CdSe (space group R3m), electrons / HSE06+SOC / thermoelectric power at 300 K and a carrier density of 1e+18 cm⁻³ -220 uV/K / thermoelectric power at 300 K and a carrier density of 1e+19 cm⁻³ -75 uV/K
RbMnO4 (space group Pnma), holes / HSE06+SOC (remark: The holes are so heavy that they may hop rather than move in bands, which the calculation assumes) / thermoelectric power at 900 K and a carrier density of 1e+18 cm⁻³ 873 uV/K / thermoelectric power at 900 K and a carrier density of 1e+19 cm⁻³ 675 uV/K / thermoelectric power at 900 K and a carrier density of 1e+20 cm⁻³ 476 uV/K / thermoelectric power at 900 K and a carrier density of 1e+21 cm⁻³ 279 uV/K